First-principles data

1. La2Hf2O7 in C2/m, on the lattice of La2Ti2O7: HSE06 calculated band gap 5.3 eV; vs experiment: La2Hf2O7 (Fd-3m): band gap = 5.6 eV (film, photoconductivity)